Relaxed structures from a DFT study of the aqueous equilibrium [B(C6H6O7)(OH)(H2O)] ⇌ [B(C6H5O7)(OH)]⁻ + H2O + H⁺; ligand, in any protonation state: citrate

They can include metastable forms and fragments. Learned potentials proposed many of the starting structures.

A dissolved species (1 B, 6 C, 6 H and 8 O atoms, charge -1, singlet), relaxed in B3LYP-D4 in a continuum of water:
21
pbc="F F F"
B -1.612 0.567 -0.774
O -1.003 -0.09 0.391
C 0.398 0.029 0.121
C 0.792 1.495 0.373
C -0.22 2.5 -0.171
O -1.351 2.044 -0.674
O 0.002 3.702 -0.118
C 1.211 -0.951 0.957
C 0.77 -2.401 0.873
O -0.531 -2.628 0.716
O 1.546 -3.335 0.985
C 0.459 -0.243 -1.402
O -0.712 0.049 -1.917
O 1.429 -0.634 -2.026
H 0.85 1.664 1.46
H 1.78 1.732 -0.049
H 1.122 -0.658 2.017
H 2.273 -0.891 0.687
O -2.981 0.371 -0.986
H -3.207 -0.566 -1.081
H -1.014 -1.758 0.617

A dissolved species (1 B, 6 C, 8 H and 9 O atoms, charge -1, singlet), relaxed in B3LYP-D4 in a continuum of water:
24
pbc="F F F"
B -1.836 -0.209 -0.167
O -0.443 -0.616 -0.442
C 0.648 -0.107 0.298
C 0.534 1.426 0.391
C -0.84 1.913 0.796
O -1.863 1.139 0.534
O -0.998 3.01 1.327
C 1.941 -0.523 -0.437
C 2.005 -0.164 -1.912
O 0.875 -0.236 -2.603
O 3.052 0.13 -2.467
C 0.736 -0.704 1.731
O -0.293 -1.362 2.215
O 1.751 -0.555 2.395
H 1.284 1.844 1.074
H 0.725 1.853 -0.608
H 2.035 -1.622 -0.39
H 2.817 -0.093 0.059
O -2.438 -1.112 0.831
O -2.516 -0.169 -1.423
H -3.474 -0.103 -1.309
H -1.146 -1.343 1.649
H -2.688 -1.955 0.422
H 0.13 -0.443 -1.963

A dissolved species (1 B, 6 C, 6 H and 8 O atoms, charge -1, singlet), relaxed in B3LYP-D4 in a continuum of water:
21
pbc="F F F"
B 1.311 0.176 1.116
O 0.025 0.8 0.862
C -0.63 0.241 -0.26
C 0.229 0.476 -1.521
C 1.726 0.313 -1.322
O 2.197 0.291 -0.097
O 2.481 0.264 -2.287
C -0.949 -1.243 0.021
C 0.149 -2.004 0.743
O 1.108 -1.32 1.318
O 0.105 -3.228 0.832
C -1.958 0.99 -0.437
O -2.185 1.942 0.455
O -2.749 0.737 -1.324
H -0.091 -0.169 -2.35
H 0.105 1.519 -1.857
H -1.822 -1.307 0.691
H -1.208 -1.78 -0.9
O 2.02 0.733 2.206
H -1.415 1.966 1.068
H 1.551 0.604 3.042

A dissolved species (1 B, 6 C, 6 H and 8 O atoms, charge -1, singlet), relaxed in B3LYP-D4 in a continuum of water:
21
pbc="F F F"
B -0.152 -1.609 -0.543
O -0.315 -0.922 0.716
C -0.056 0.465 0.604
C -1.078 1.102 -0.363
C -1.397 0.274 -1.596
O -1.056 -0.992 -1.599
O -2.011 0.766 -2.537
C 1.418 0.679 0.196
C 1.941 -0.292 -0.848
O 1.249 -1.379 -1.089
O 3.015 -0.089 -1.406
C -0.263 1.084 1.993
O -0.113 2.268 2.219
O -0.62 0.229 2.939
H -2.045 1.217 0.155
H -0.759 2.103 -0.679
H 2.064 0.521 1.076
H 1.592 1.705 -0.152
O -0.417 -2.988 -0.391
H -0.679 -0.665 2.529
H -0.319 -3.475 -1.222

A dissolved species with 12 outer waters (1 B, 6 C, 30 H and 20 O atoms, charge -1, singlet), relaxed in B3LYP-D4 in a continuum of water:
57
pbc="F F F"
B 0.061 0.084 0.984
O 0.47 -1.083 1.763
C 1.901 -0.997 1.72
C 2.324 0.13 2.678
C 1.429 1.36 2.578
O 0.402 1.322 1.763
O 1.646 2.361 3.256
C 2.537 -2.341 2.054
C 2.082 -3.481 1.164
O 0.809 -3.467 0.772
O 2.815 -4.394 0.821
C 2.152 -0.543 0.261
O 1.075 0.051 -0.182
O 3.183 -0.708 -0.373
H 2.254 -0.235 3.715
H 3.366 0.441 2.51
H 2.264 -2.606 3.089
H 3.631 -2.27 2.003
O -1.278 0.15 0.578
H -1.704 -0.742 0.458
H 0.358 -2.644 1.116
O -3.088 4.034 0.006
H -2.257 4.546 0.144
H -3.034 3.323 0.684
O -2.412 -2.232 0.106
H -3.365 -2.246 0.279
H -2.324 -2.216 -0.884
O -1.533 0.748 -2.15
H -1.422 0.653 -1.178
H -2.18 1.487 -2.275
O 0.778 1.074 -3.547
H 0.511 1.169 -4.474
H -0.07 0.977 -3.042
O -0.789 3.91 3.029
H 0.057 3.426 3.135
H -1.431 3.226 2.735
O -3.22 2.874 -2.439
H -4.15 2.637 -2.572
H -3.191 3.315 -1.547
O -2.671 2.086 1.944
H -2.222 1.33 1.492
H -3.389 1.698 2.465
O 0.617 -3.061 -2.226
H 1.254 -2.36 -2.527
H 0.639 -3.021 -1.254
O 2.349 -1.129 -3.059
H 1.788 -0.342 -3.269
H 2.769 -0.903 -2.205
O -1.926 -1.985 -2.56
H -1.01 -2.348 -2.531
H -1.818 -1.007 -2.53
O -0.712 5.335 0.684
H -0.654 4.846 1.544
H 0.035 5.007 0.16
O 2.212 -5.405 -1.839
H 1.656 -4.647 -2.118
H 2.43 -5.187 -0.912

A dissolved species with 12 outer waters (1 B, 6 C, 30 H and 20 O atoms, charge -1, singlet), relaxed in B3LYP-D4 in a continuum of water:
57
pbc="F F F"
B -0.019 0.603 -0.283
O -1.174 1.382 -0.626
C -1.907 0.831 -1.693
C -1.022 0.821 -2.957
C 0.426 0.443 -2.716
O 0.891 0.444 -1.494
O 1.168 0.179 -3.664
C -2.433 -0.571 -1.289
C -1.446 -1.416 -0.509
O -0.424 -0.824 0.046
O -1.632 -2.624 -0.358
C -3.145 1.702 -1.952
O -3.516 2.539 -1.007
O -3.788 1.594 -2.983
H -1.427 0.164 -3.737
H -0.981 1.837 -3.381
H -3.295 -0.453 -0.611
H -2.781 -1.137 -2.162
O 0.749 1.149 0.774
H -2.953 2.565 -0.171
H 0.215 1.139 1.609
O 0.848 -3.839 0.283
H -0.043 -3.484 0.07
H 1.462 -3.267 -0.23
O 1.181 -2.504 2.677
H 1.773 -1.775 2.364
H 1.053 -3.059 1.867
O 3.519 -1.343 -3.47
H 4.298 -0.767 -3.466
H 2.752 -0.731 -3.544
O 2.802 -0.569 1.55
H 2.122 0.095 1.287
H 2.949 -1.075 0.724
O -0.887 1.187 2.961
H -1.639 1.629 2.516
H -1.126 0.232 3.082
O -2.465 2.978 1.389
H -3.044 3.631 1.813
H -1.58 3.421 1.301
O 2.519 -1.932 -0.937
H 3.044 -1.904 -1.769
H 1.878 -1.21 -1.078
O 0.189 0.161 -6.285
H 0.541 0.168 -5.367
H 0.953 -0.061 -6.838
O 0.63 3.301 3.869
H 0.158 3.802 4.551
H 0.09 2.491 3.724
O 0.102 3.93 1.183
H 0.444 3.082 0.831
H 0.334 3.878 2.138
O -1.306 -1.494 3.226
H -0.409 -1.865 3.022
H -1.869 -1.806 2.501
O 2.252 -3.919 4.773
H 3.068 -4.329 4.449
H 1.898 -3.42 3.996
